First-principles data

| formula | symmetry | system | method | remark | result |
|---|---|---|---|---|---|
| cubic tungsten (W) | Im-3m, No. 229 | interstitial boron at an edge dislocation with Burgers vector along ⟨100⟩, dislocation with b = ⟨100⟩ lying along ⟨011⟩ in the (011) slip plane, defect–image distance 8.9 Å along the line | PBEsol | - | dNN(B) in the bulk 1.97 angstrom; Lowdin charge of B, bulk -0.84 e |
| amorphous InGaZnO4 of low density (5.24 g/cm³) | - | O atom (bonded to 1 In, 1 Ga and 1 Zn at 1.85 to 2.09 Å), defect-free, quenched sample 2 | r2SCAN with semicore states | such values missed their lab check; a learned potential made the glass | ¹⁷O quadrupole coupling constant (C_Q) -2.93 MHz |